First-principles data

With r2SCAN ΔSCF on r2SCAN+rVV10 geometries, we obtain for a surface Al atom (bonded to 3 O, and to I of the adsorbate; 0.5 Å above the adsorbate-free surface's top heavy atom) beside reacted TiI4 (split into I3Ti (on Al and O) and I (on Al)) on pristine α-Al<sub>2</sub>O<sub>3</sub>(0001) (surface concentration Γ = 0.73 nm⁻²) (remark: its lab check passed, but had no case like this; other products may be lower) a core-level Al 2p3/2 binding-energy shift (relative to the substrate's own line) of -0.93 eV, an initial-state part of the Al 2p3/2 shift (relative to the substrate's own line) of -0.90 eV and a final-state (screening) part of the Al 2p3/2 shift (relative to the substrate's own line) of -0.03 eV. With PBEsol ΔSCF on r2SCAN+rVV10 geometries, we obtain for a surface Al atom (bonded to 6 Ni and 4 Al, and to F of the adsorbate; 0.1 Å above the adsorbate-free surface's top heavy atom; Al-Ni 2.46 to 2.62 Å, Al-Al 2.88 to 3.01 Å, Al-adsorbate F 1.70 Å; one of 2 alike) beside reacted SF6 (split into F3S (on Ni) and 3 × F (on Al)) on bare NiAl(110) (coverage 1.08 per nm²) (remark: its lab check passed, but had no case like this; other products may be lower) a core-level Al 2p3/2 binding-energy shift (relative to the substrate's own line) of 0.31 eV. With r2SCAN ΔSCF on r2SCAN+rVV10 geometries, we obtain for an Al atom (bonded to C and 2 Cl, and to O of the surface) of intact adsorbed AlMeCl2 on a-SiO<sub>2</sub> functionalized with OH at 4.1 groups/nm² (surface concentration Γ = 0.69 nm⁻²) (remark: not checked against measurements; one small patch, and a learned potential made the glass; the surface is metastable, as it has a lower form) a core-level Al 2p3/2 binding-energy shift (relative to Al bonded to C and 2 Cl in gaseous AlMeCl2) of -1.35 eV, an initial-state part of the Al 2p3/2 shift (relative to Al bonded to C and 2 Cl in gaseous AlMeCl2) of -0.64 eV and a final-state (screening) part of the Al 2p3/2 shift (relative to Al bonded to C and 2 Cl in gaseous AlMeCl2) of -0.71 eV. Calculations on a surface Al atom (bonded to 4 N, and to In of the adsorbate; 1.0 Å below the adsorbate-free surface's top heavy atom) beside intact adsorbed InMe3 on clean (10-10) surface of AlN (surface concentration Γ = 1.08 nm⁻²) with PBEsol ΔSCF on r2SCAN+rVV10 geometries (remark: its lab check passed, but had no case like this; partly dissociated, with a bond stretched by over 18%; at best metastable, as a reacted form is lower) yield a core-level Al 2p3/2 binding-energy shift (relative to the substrate's own line) of 0.05 eV. With r2SCAN ΔSCF on r2SCAN+rVV10 geometries, we obtain for a surface Al atom (bonded to 6 Ru and 4 Al, and to Ga of the adsorbate; 0.1 Å below the adsorbate-free surface's top heavy atom; one of 2 alike) beside reacted GaEt3 (split into C2H5Ga (on Al and Ru) and 2 × C2H5 (on Ru)) on clean (110) surface of RuAl (surface concentration Γ = 1.00 nm⁻²) (remark: its lab check passed, but had no case like this; other products may be lower) a core-level Al 2p3/2 binding-energy shift (relative to the substrate's own line) of 0.73 eV, an initial-state part of the Al 2p3/2 shift (relative to the substrate's own line) of 0.79 eV and a final-state (screening) part of the Al 2p3/2 shift (relative to the substrate's own line) of -0.06 eV.